According to DFT (r2SCAN), AcAuTe [Pnma] has a formation energy of -1.36 eV/atom.
At the r2SCAN+rVV10 level, K4 Mn2 Sb4 Ti1 [I-42m, #121] shows a formation energy of -0.53 eV/atom.
At the r2SCAN+rVV10 level, As1 Cd3 I3 [Pmm2, #25] shows a formation energy of -0.50 eV/atom.
According to r2SCAN+U, Cu1 Fe2 K1 O4 [P-3m1, #164] has a formation energy of -1.47 eV/atom.
At the r2SCAN+rVV10 level, Cs2 Fe1 H6 Ni1 [Fm-3m, #225] shows a formation energy of 0.14 eV/atom.
At the DFT (PBE) level, B2 Hf2 Zn1 [P-6m2, #187] shows a formation energy of -0.61 eV/atom.
According to DFT (r2SCAN), K2 Sb1 Tl1 [P6_3/mmc, #194] has a formation energy of -0.37 eV/atom.
According to r2SCAN+rVV10, Ba1 Ge1 O2 Te1 [Pma2, #28] has a formation energy of -1.94 eV/atom.
At the r2SCAN+U level, LiYVO4 [P4/nmm] shows a formation energy of -2.95 eV/atom.
At the DFT (r2SCAN) level, MnNiIr2 [P-6m2] shows a formation energy of -0.13 eV/atom.
At the r2SCAN+D3 level, Bi2 Br1 Cl1 Te2 [Pm, #6] shows a formation energy of -0.63 eV/atom.
At the DFT (r2SCAN) level, rock salt europium selenide [Fm-3m, #225] shows a formation energy of -2.33 eV/atom. Experimentally, it has a formation enthalpy of -392.5 kJ/mol.